Calculated properties

At the r2SCAN level, GaNb5Sb2 (space group I4/mcm) shows a principal EFG component Vzz at the Ga site of 4.55 ×10²¹ V/m², a Ga-site field-gradient asymmetry parameter of 0.00, a Ga quadrupolar coupling constant CQ (absolute value) of 18.8 MHz, a highest Ga NQR frequency of 9.41 MHz, a principal EFG component Vzz at the Sb site of 14.1 ×10²¹ V/m² and a Sb-site field-gradient asymmetry parameter of 0.35. At the r2SCAN level, GaRu2Zn6 (space group C2/m) shows a Ga quadrupolar coupling constant CQ (absolute value) of 51.8 MHz and a highest Ga NQR frequency of 26.1 MHz. At the r2SCAN+rVV10 level, C10H18N2O7Zn (space group P-1) shows a nearest-neighbour bond length d(H–O) of 0.98 angstrom, a nearest-neighbour bond length d(N–H) of 1.02 angstrom, a nearest-neighbour bond length d(H–C) of 1.08 angstrom, a nearest-neighbour bond length d(C–O) of 1.25 angstrom, a shortest C–C bond length of 1.38 angstrom and a nearest-neighbour bond length d(Zn–O) of 1.99 angstrom. At the r2SCAN level, Bi3CaPd12 (space group P4/mmm) shows a K0 of 133 GPa. At the r2SCAN + SOC level, potassium phthalimide (C8H4KNO2) (space group P2_1/c) shows a valence-band spin splitting Δv of 0.00 meV, a valence-band spin-splitting coefficient α of 0.00 eV Å, an energy separation of the spin-split conduction bands of 0.00 meV and a spin-splitting parameter α of the conduction band of 0.00 eV Å. According to r2SCAN+rVV10, Bi4In15Mg (space group P4/mmm) has an energy width ΔE of the hyperbolic window of 0.00 eV and an absorptive part ε2 of the interband dielectric function averaged from 800 to 2500 nm of 79. According to r2SCAN+U+rVV10 shifted to the HSE06 gap, AuBrCl3Fe (space group P1) has a long-wavelength index of refraction of 2.09, an ε_inf of 4.37, a 589 nm refractive index of 2.27, a Δn (long-wavelength limit) of 0.249, a 589 nm birefringence of 0.341 and an absorption threshold for vertical transitions at α = 1 μm⁻¹ of 2.61 eV. According to r2SCAN+U, CuO6PdY2 (space group P2_1/c) has a valence band edge splitting ΔEv between spin channels of 0.14 eV and an absolute difference between majority- and minority-spin CBM energies of 0.74 eV.